ωB97M-V//ωB97X-D3(BJ) run on the gas-phase dissociation SbCl2(OiPr)⁺ → SbCl2 + OiPr⁺ (rearranged) (remark: not checked against measurements; the ion is at best metastable) finished: dissociation energy at 0 K = -0.79 eV
r2SCAN run on diamond (carbon), defect pair of substitutional B and substitutional Be (B_C–Be_C), ground-state configuration in each charge state finished: lowest principal value of the elastic dipole (positive if it expands the crystal) (charge 0) = 7.3 eV, middle principal value of the elastic dipole (positive if it expands the crystal) (charge 0) = 18.2 eV, highest principal value of the elastic dipole (positive if it expands the crystal) (charge 0) = 25.7 eV
r2SCAN on HSE06 geometries run on baddeleyite-type hafnia, defect pair of a Lu-on-Hf substitution and a Si-on-Hf substitution (Lu_Hf–Si_Hf), charge 0, spin 1/2, about C1 symmetry, nucleus: Si with 5 O at 1.67 to 1.84 Å, part of the defect, 2.95 Å from the atom with the most spin (remark: a lower, rearranged state exists) finished: net spin on the atom (in its Voronoi cell) = -0.005 electrons
r2SCAN-D4//ωB97X-D3(BJ) run on the reactant complex of the gas-phase ligand exchange Sc(N(CH3)2)3 + Si2H6 → ScH(N(CH3)2)2 + CH3N(CH3)SiH2SiH3, singlet (remark: not checked against measurements) finished: enthalpy at 298 K relative to the separated reactants = -40.1 kJ/mol
HSE06-D3(BJ)//r2SCAN+rVV10 with a CCSD(T) cluster correction run on low-cristobalite SiO2(101) with 4.9 NH2 per square nanometre, etch step (*O)2Si(OH)2 + H2O(g) + H2O(g) → (*O)Si(OH)3 + *OH + H2O(g) (H2O breaking the Si-O back bond, with a second H2O as the proton's relay; once the site has reacted with 1 H2O), simulation cell of 1.63 nm² (remark: not checked against measurements; a better way to the gas may need less; the surface is metastable, as it has a lower form) finished: desorption energy of the gaseous product = 0.69 eV
HSE06 on r2SCAN geometries run on cubic SiC (3C, F-43m) with 6.25% of the silicon atoms replaced by sulfur (3.0×10²¹ cm⁻³), ordered neutral dopants, r2SCAN lattice parameters of the pristine host, site symmetry 3m, spin-orbit coupling neglected (remark: not checked against measurements; another form is close in energy, and other methods may prefer it) finished: shift of the valence band edge on doping (aligned at the host's cores) = -0.094 eV, spectral weight kept by the valence band edge = 83 %, share of the valence band edge on S = 3.6 %
r2SCAN + Kubo-Greenwood on PBEsol geometries run on titanium trialuminide (Al3Ti) (space group I4/mmm), Ti randomly substituted for Al, Strukturbericht D0_22, 12.0 per 100 sites (16% on the Al sublattice), moments initially parallel, no thermal motion, direction average, Mott two-current model (remark: spin mixing could raise it; from only two cells; this functional tends to overestimate metals' moments; relaxed without spin) finished: residual resistivity = 196 μΩ cm, residual resistivity per defect concentration = 16 μΩ cm per % of sites
r2SCAN run on amorphous In-Ga-Zn oxide (In:Ga:Zn = 1:3:2), Zn atom (bonded to 4 O; 2.63 Å from the defect) at interstitial H (charge +1; as a hydroxyl; nearest metals Zn at 2.2 Å, Zn at 2.4 Å, In at 2.6 Å, Zn at 2.6 Å and Ga at 2.9 Å) (remark: such values missed their lab check; a learned potential made the glass) finished: quadrupole coupling C_Q of ⁶⁷Zn = 35.5 MHz, field-gradient asymmetry η = 0.07
HSE06-D3(BJ)//r2SCAN+rVV10 run on H-terminated Ge(100)-(2×1) (one H per dimer atom), etch step (*Ge)2(*GeH)GeBr + HF(g) → (*Ge)2GeBrF + *GeH2 (HF breaking the Ge-Ge dimer bond), simulation cell of 1.28 nm² (remark: not checked against measurements) finished: adsorption energy before reaction (negative if bound) = -0.31 eV, reaction energy (from the separated reactants to the product) = -0.24 eV
one-shot HSE06 on r2SCAN+rVV10 orbitals and geometries run on substrate-free Hf0.5Zr0.5O2 film 2 cation layers thick, cut parallel to the (001) plane of the monoclinic P21/c crystal, hafnium planes alternating with zirconium planes, each surface having 2 oxygen atom(s) per 27 Å² cell replaced with 2 fluorine atoms apiece (remark: not checked against measurements; the bare film is only metastable) finished: energy change from the bare film (per O replaced by 2 F, taking up HF and giving off H2O, negative if favorable) = -2.298 eV, change in ionisation energy from the bare film (from the bulk band edge, mean of both faces) = 2.29 eV
HSE06-D3(BJ)//r2SCAN+rVV10 with a ωB97M-V cluster correction run on Si(100)-(2×1), with one F on each dimer atom, etch step (*Si)SiF3 + Cl(g) → *Si• + SiClF3(g) (Cl• breaking the last Si-Si back bond; once the site has reacted with 2 F2), 1.18 nm² cell (remark: r2SCAN+rVV10 missed its lab check on barriers; a barrierless path may exist; its electronic state is in doubt; semilocal DFT tends to lower or remove radicals' barriers; without the halogen atom's spin-orbit coupling) finished: transition-state energy (relative to the separated reactants) = 0.31 eV
ωB97M-V/C-PCM//B3LYP-D4 run on cleavage of B-O in B(OH)F-OSi(OH)3 (cluster model for borosilicate glass) by HF2⁻/NH4⁺ in aqueous media, 1 M pre-complexed etchant, +3 explicit H2O, associative route (remark: this method missed its lab check; the change with temperature is unreliable; rough, as its top isn't a saddle) finished: log10 of the Eyring rate per bond in s⁻¹ (80 °C, 1 mol/L of preassociated etchant) = 5.4